DFT results

r²SCAN+rVV10 gives CF4 adsorbed on hydroxylated m-HfO2(001), 7.6 bridging OH nm⁻² (undissociated, 0.95 molecules/nm²) a shortest nonbonded distance from adsorbate F to surface Hf of 3.10 Å and a largest change in C-F bond length on adsorption of 0.020 Å.